Simulation summary

Task: estimate the MS2 result for Ca2La [Fd-3m].
Answer: mean atomic volume 43.5 Å^3/atom